Simulation summary

The ligand transfer F* + SiFCl3 → Cl* + SiF2Cl2, which hands Cl to a top Li atom (originally bonded to 5 F) on LiF(100) surface (surface unit cell of 1.18 nm²) was studied in rev-vdW-DF2//r2SCAN+rVV10 (remark: not checked against measurements), where its pre-reaction adsorption energy, negative for a bound state equals -0.30 eV, its net reaction energy including product desorption, relative to the separated reactants equals -0.13 eV, its reaction energy with products still adsorbed, relative to the separated reactants equals -0.34 eV and its reaction energy of the product desorption step equals 0.21 eV.
Within HSE06-D3(BJ)//r2SCAN+rVV10, the etch step (*Ge)(*GeH)2GeF + HF(g) → (*GeH)2GeF2 + *GeH (HF breaking the Ge-Ge back bond) on Ge(110), with one H on each top Ge atom (1.36 nm² cell) (remark: not checked against measurements) is found to have a pre-reaction adsorption energy (negative = favorable) of -0.40 eV and a ΔE (separated reactants → product) of 0.13 eV.
The ligand transfer F* + SiBr4 → Br* + SiFBr3, which hands Br to a top Al atom (originally bonded to 2 O and 2 F) on amorphous-phase Al2O3, θ(F) = 7.2 nm⁻² (surface unit cell of 1.11 nm²) was studied in rev-vdW-DF2//r2SCAN+rVV10 (remark: not checked against measurements; one patch of a glass that a learned potential made; the surface is metastable, as it has a lower form), where its pre-reaction adsorption energy, negative for a bound state equals -0.56 eV, its net reaction energy including product desorption, relative to the separated reactants equals -0.22 eV, its reaction energy with products still adsorbed, relative to the separated reactants equals -0.54 eV and its reaction energy of the product desorption step equals 0.32 eV.
Within r2SCAN+rVV10, the etch step *ZrF + HF(g) → *ZrF-F + H (on 1 O), where F is shared with Zr (HF splitting its H-F bond; once the site has reacted with 1 HF) on bare monoclinic ZrO2(-111) (1.33 nm² cell) (remark: not checked against measurements) is found to have a pre-reaction adsorption energy, negative for a bound state of -1.24 eV and a ΔE_rxn (separated reactants → product) of -1.56 eV.
Within HSE06-D3(BJ)//r2SCAN+rVV10 with a ωB97M-V cluster correction, the etch step (*CH2)SiF(CH3)2 + H2O(g) → *CH3 + SiF(CH3)2(OH)(g) (H2O breaking the last Si-C back bond) on α-cristobalite SiO2(101) slab terminated by 4.9 single Si–OH groups per nm² of surface (1.63 nm² supercell) (remark: not checked against measurements) is found to have a pre-reaction adsorption energy (negative = favorable) of -0.63 eV, an energy of the separated products relative to the separated reactants of -0.54 eV, a relative energy of the adsorbed product state (separated reactants = 0) of -1.20 eV and an energy required to desorb the volatile reaction product of 0.67 eV.
Within RPBE//r2SCAN+rVV10, the reaction H2O → OH* + H* (dissociative adsorption) on bare anatase TiO2(101) (1.16 nm² cell) (remark: not checked against measurements) is found to have an adsorption energy prior to reaction (negative values indicate binding) of -0.46 eV, a product energy relative to the isolated reactants of -0.10 eV and an energy of reaction from the separated reactants to the product, minimized over the sites tried of -0.07 eV.
Within HSE06-D3(BJ)//r2SCAN+rVV10, the etch step (*Ge)2(*GeCl)SiCl + Cl(g) → (*Ge)(*GeCl)SiCl2 + *Ge• (Cl• breaking the Si-Ge back bond, from the Si side) on Si0.5Ge0.5(100)-(2×1), with one Cl on each dimer atom (starting geometry around one Si atom: Si-Cl bond of 2.04 Å, Si-Ge bonds of 2.38, 2.39 and 2.46 Å, in a cell of 1.22 nm²) (remark: not checked against measurements; one random arrangement of the alloy; without the halogen atom's spin-orbit coupling) is found to have a pre-reaction adsorption energy, negative for a bound state of -0.24 eV.
The etch step *SbH + HF(g) → F (on 1 Ga) + *SbH-H (HF splitting its H-F bond; once the site has reacted with 1 HF) on (110) face of GaSb with no preadsorbed species (1.58 nm² supercell) was studied in rev-vdW-DF2//r2SCAN+rVV10 (remark: not checked against measurements), where its pre-reaction adsorption energy (negative = favorable) equals -0.64 eV, its ΔE (separated reactants → product) equals -0.05 eV and its ΔE of the same dissociation, separated reactants to lowest-energy product found, bonding not necessarily as in the equation equals -0.36 eV.
Within r2SCAN+rVV10, the ligand transfer F* + AlH(CH3)2 → H* + AlF(CH3)2, which hands H to a top Al atom (originally bonded to 6 F) on α-AlF3(01-12) at its sixfold-coordinated site (surface unit cell of 1.92 nm²) (remark: not checked against measurements) is found to have a pre-reaction adsorption energy, negative for a bound state of -2.55 eV, a net reaction energy including product desorption, relative to the separated reactants of 0.02 eV, a reaction energy with products still adsorbed, relative to the separated reactants of -2.87 eV and a reaction energy of the product desorption step of 2.89 eV.
Within r2SCAN+rVV10, the reaction CH3(g) + H* → CH4(g) (abstraction by a radical) at a surface Sn atom next to Ge on Ge(001)-2x1:H (surface cell area 2.56 nm²) (remark: not checked against measurements; an electron probably moves on adsorption; the surface has already gained unpaired spins) is found to have an adsorption energy prior to reaction, negative for binding of -0.57 eV.
The reaction N-AlMeCl* + H → N-AlCl* + CH4 (ligand's removal by a hydrogen atom; following N-H* + AlMe2Cl → N-AlMeCl* + CH4; the grafted Al is bonded to one N and one NH2 of the surface) on (10-10) surface of AlN with one NH2 group on each outermost aluminum atom and one hydrogen atom on each outermost nitrogen atom (0.93 nm² surface cell) was studied in RPBE//r2SCAN+rVV10 (remark: not checked against measurements), where its adsorption energy prior to reaction (negative values indicate binding) equals 0.15 eV, its energy of the separated products relative to the separated reactants equals -1.73 eV, its relative energy of the adsorbed product state before desorption (separated reactants = 0) equals -1.62 eV and its energy cost of releasing the product molecule from the surface into the gas phase equals -0.11 eV.
Within ωB97M-V//r2SCAN+rVV10, the reaction B(C2H5)3(g) + NH2* → NH(B(C2H5)2)* + C2H6(g) (exchange with a surface group; the two bonds swap partners) at a surface Ga atom on otherwise clean GaN(10-10) (a neighbouring N bears H, 1.32 nm² cell) (remark: not checked against measurements) is found to have an adsorption energy prior to reaction, negative for binding of -1.73 eV, an overall reaction energy, from separated reactants to separated products of -1.67 eV, an energy change from separated reactants to products still adsorbed on the surface of -2.18 eV and an E_des (product) of 0.50 eV.
The reaction H(g) + CH3* → CH4(g) (abstraction by a radical) at a surface Si atom at a step's edge on 4H-SiC(000-1) with single-bilayer steps and hydrogen passivation everywhere but the reaction site (H adsorbed on a neighbouring Si atom, 2.62 nm² slab cell) was studied in r2SCAN+rVV10 (remark: not checked against measurements), where its adsorption energy prior to reaction, negative for binding equals -0.10 eV, its energy change from separated reactants to products still adsorbed on the surface equals -1.27 eV and its E_des (product) equals 0.13 eV.
Within rev-vdW-DF2//r2SCAN+rVV10, the reaction O-Zr(NMe2)3* + H2O → O-Zr(NMe2)2(OH)* + HNMe2 (co-reactant's ligand exchange; following O-H* + Zr(NMe2)4 → O-Zr(NMe2)3* + HNMe2; the grafted Zr is bonded to two O and one OH of the surface) on amorphous Ta2O5 with 4.7 OH per nm² (1.27 nm² cell) (remark: not checked against measurements; one patch of a glass that a learned potential made; the reference surface relaxed to a lower form; the starting fragment isn't quite the equation's) is found to have an adsorption energy prior to reaction, negative for binding of -0.73 eV and a reaction energy from separated reactants to separated products, best site found of -0.69 eV.
The ligand transfer O* + Htfac → O-H* + tfac* (tfac = trifluoroacetylacetonate), which hands tfac to a top Hf atom (originally bonded to 5 O) on pristine amorphous HfO2 surface (surface unit cell of 1.19 nm²) was studied in HSE06-D3(BJ)//r2SCAN+rVV10 (remark: not checked against measurements; one patch of a glass that a learned potential made), where its pre-reaction adsorption energy, negative for a bound state equals -1.71 eV and its ΔE_rxn (separated reactants → product) equals -3.24 eV.
The reaction SbH3(g) → SbH2* + H* (dissociative adsorption; SbH2 goes to the In atom and H to the P atom) at the two atoms of one dimer (bare In and bare P) on clean InP(001)-2×4 with mixed dimers (2.77 nm² cell) was studied in rev-vdW-DF2//r2SCAN+rVV10 (remark: not checked against measurements), where its adsorption energy prior to reaction (negative values indicate binding) equals -0.48 eV and its product energy relative to the isolated reactants equals -1.13 eV.
The reaction TiCl4 → TiCl3* + Cl* (dissociative adsorption) on adsorbate-free W(110) (surface cell area 1.13 nm²) was studied in r2SCAN+rVV10 (remark: not checked against measurements; a more strongly bound state lies off this path), where its adsorption energy prior to reaction, negative for binding equals -3.62 eV.
The etch step Br2(g) → Br (on 1 Ge) + Br (on 1 O) (Br2 breaking its Br-Br bond) on adsorbate-free rutile GeO2(110) (1.07 nm² supercell) was studied in HSE06-D3(BJ)//r2SCAN+rVV10 (remark: not checked against measurements; sensitive to the slab's thickness), where its pre-reaction adsorption energy (negative = favorable) equals -0.74 eV and its ΔE (separated reactants → product) equals -0.51 eV.
The reaction O-H* + ZrCp(NMe2)3 → O-Zr(C5H5)(NMe2)2* + HNMe2 (first ligand exchange) on Si(100)-(2×1), with one OH and one H on each dimer, and every OH on the same side of the row (1.18 nm² cell) was studied in HSE06-D3(BJ)//r2SCAN+rVV10 (remark: not checked against measurements), where its adsorption energy prior to reaction (negative values indicate binding) equals -1.11 eV, its energy of the separated products relative to the separated reactants equals -1.67 eV, its overall reaction energy at the most favourable site found (isolated reactants → isolated products) equals -1.92 eV, its relative energy of the adsorbed product state before desorption (separated reactants = 0) equals -1.82 eV and its energy cost of releasing the product molecule from the surface into the gas phase equals 0.15 eV.
The reaction Ga(CH3)3(g) + H* → Ga(CH3)2* + CH4(g) (exchange with a surface group; the molecule's C atom bonds to the surface group's H atom, and the rest of the molecule stays on the surface) at a surface N adatom on H-covered InN(0001)-2×2 with N adatoms (1.30 nm² cell) was studied in r2SCAN+rVV10 (remark: not checked against measurements), where its adsorption energy prior to reaction, negative for binding equals -0.85 eV, its overall reaction energy, from separated reactants to separated products equals -0.91 eV, its energy change from separated reactants to products still adsorbed on the surface equals -1.17 eV and its E_des (product) equals 0.26 eV.
Within rev-vdW-DF2//r2SCAN+rVV10, the reaction Ta-N-H* + Ti(NMe2)4 → Ta-N-Ti(NMe2)3* + HNMe2 (next cycle's ligand exchange; following N-H* + TaCl5 → N-TaCl4* + HCl and then N-TaCl4* + NH3 → N-TaCl3(NH2)* + HCl and then N-TaCl3(NH2)* + NH3 → N-TaCl2(NH2)2* + HCl and then N-TaCl2(NH2)2* + NH3 → N-TaCl(NH2)3* + HCl and then N-TaCl(NH2)3* + NH3 → N-Ta(NH2)4* + HCl; the grafted Ta is bonded to one NH of the surface) on NH2/NH-terminated β-Si3N4(0001) (6.0 and 6.0 nm⁻², respectively) (1.50 nm² surface cell) (remark: not checked against measurements) is found to have an adsorption energy prior to reaction (negative values indicate binding) of -0.69 eV and an overall reaction energy at the most favourable site found (isolated reactants → isolated products) of -0.54 eV.
Within HSE06-D3(BJ)//r2SCAN+rVV10, the reaction PH3(g) → PH2* + H* (dissociative adsorption; PH2 goes to the B atom and H to the Ge atom) at the two atoms of one dimer (bare Ge and bare B) on adsorbate-free Ge(001)-(2×1) (surface cell area 2.56 nm²) (remark: not checked against measurements) is found to have an adsorption energy prior to reaction, negative for binding of -1.57 eV, a reaction energy ΔE, separated reactants → product of -1.66 eV and an energy change from the separated reactants to the product, at the best site located of -1.92 eV.
The ligand transfer O* + WOF4 → O-WOF3* + F*, which hands F to a top Mg atom (originally bonded to 5 O) on (100)-oriented MgO with a clean surface (surface unit cell of 1.41 nm²) was studied in ωB97M-V//r2SCAN+rVV10 (remark: not checked against measurements), where its pre-reaction adsorption energy, negative for a bound state equals -2.83 eV and its ΔE_rxn (separated reactants → product) equals -0.38 eV.
Within ωB97M-V//r2SCAN+rVV10, the ligand transfer F* + BBr3 → Br* + BFBr2, which hands Br to a top Ga atom (originally bonded to 5 F) on 5-coordinated surface site of GaF3 (01-12) (surface unit cell of 2.01 nm²) (remark: not checked against measurements) is found to have a pre-reaction adsorption energy, negative for a bound state of -1.28 eV, a net reaction energy including product desorption, relative to the separated reactants of -0.93 eV, a reaction energy with products still adsorbed, relative to the separated reactants of -1.29 eV and a reaction energy of the product desorption step of 0.36 eV.
Within r2SCAN+rVV10, the reaction N-Ti(NEtMe)3* + NH3 → N-Ti(NH2)(NEtMe)2* + HNEtMe (co-reactant's ligand exchange; following N-H* + Ti(NEtMe)4 → N-Ti(NEtMe)3* + HNEtMe; the grafted Ti is bonded to one N of the surface) on TiN(111), with a full layer of NH in the places of the next N (0.93 nm² cell) (remark: not checked against measurements) is found to have an adsorption energy prior to reaction, negative for binding of -0.36 eV, an overall reaction energy, from separated reactants to separated products of 0.14 eV, an energy change from separated reactants to products still adsorbed on the surface of -0.33 eV and an E_des (product) of 0.47 eV.
Within HSE06-D3(BJ)//r2SCAN+rVV10, the ligand transfer F* + HBr → Br* + HF, which hands Br to a top La atom (originally bonded to 9 F) on LaF3(0001) surface (surface unit cell of 1.33 nm²) (remark: not checked against measurements) is found to have a pre-reaction adsorption energy, negative for a bound state of -0.53 eV, a net reaction energy including product desorption, relative to the separated reactants of -0.43 eV, a reaction energy with products still adsorbed, relative to the separated reactants of -0.90 eV and a reaction energy of the product desorption step of 0.47 eV.
Within rev-vdW-DF2//r2SCAN+rVV10, the ligand transfer F* + Al(C2H5)3 → C2H5* + AlF(C2H5)2, which hands C2H5 to a top Zr atom (originally bonded to 6 F) on β-ZrF4 (100) facet (surface unit cell of 1.54 nm²) (remark: not checked against measurements) is found to have a pre-reaction adsorption energy, negative for a bound state of -0.62 eV, a reaction energy with products still adsorbed, relative to the separated reactants of -1.37 eV and a ΔEr between separated reactants and separated products, surface in its lowest-lying structure found of -0.03 eV.
The ligand transfer F* + AlCl(CH3)2 → Cl* + AlF(CH3)2, which hands Cl to a top In atom (originally bonded to 6 F; already with 1 Cl in place of as many F) on InF3(01-12) (1.17 nm² cell) was studied in HSE06-D3(BJ)//r2SCAN+rVV10 (remark: not checked against measurements), where its pre-reaction adsorption energy, negative for a bound state equals -2.17 eV.
Within r2SCAN+rVV10, the reaction Ga(CH3)3(g) → Ga(CH3)2* + CH3* (dissociative adsorption; Ga(CH3)2 goes to the As atom and CH3 to the Ga atom) at two bonded surface atoms (bare Ga and bare As) on clean (110) face of GaAs (surface cell area 1.35 nm²) (remark: not checked against measurements) is found to have an adsorption energy prior to reaction, negative for binding of -0.98 eV.
The ligand transfer F* + CF3COOH → CF3COO* + HF, which hands CF3COO to a top Zn atom (originally bonded to 4 F and 1 O) on fluorine-passivated wurtzite ZnO(10-10) with 11.9 fluorine atoms per nm² (surface unit cell of 1.34 nm²) was studied in r2SCAN+rVV10 (remark: not checked against measurements; the surface is metastable, as it has a lower form), where its pre-reaction adsorption energy, negative for a bound state equals -1.09 eV, its reaction energy with products still adsorbed, relative to the separated reactants equals -0.65 eV and its ΔEr between separated reactants and separated products, surface in its lowest-lying structure found equals -0.34 eV.
The etch step *In + *OH + HF(g) → *In-F + H2O(g) (HF turning OH into H2O) on bixbyite-phase In2O3(111) after hydroxylation, with 3.4 μ-OH per nm² (1.78 nm² supercell) was studied in HSE06-D3(BJ)//r2SCAN+rVV10 (remark: not checked against measurements), where its pre-reaction adsorption energy (negative = favorable) equals -0.97 eV, its energy of the separated products relative to the separated reactants equals -0.38 eV, its ΔE_rxn (separated reactants → separated products, best site found) equals -0.38 eV and its relative energy of the adsorbed product state (separated reactants = 0) equals -1.24 eV.
The reaction Ti(NMe2)4 → Ti(NMe2)3* + NMe2* (dissociative adsorption) on adsorbate-free Ta(110) (surface cell area 1.23 nm²) was studied in r2SCAN+rVV10 (remark: not checked against measurements), where its adsorption energy prior to reaction, negative for binding equals -3.43 eV, its reaction energy ΔE, separated reactants → product equals -3.11 eV and its energy change from the separated reactants to the product, at the best site located equals -3.87 eV.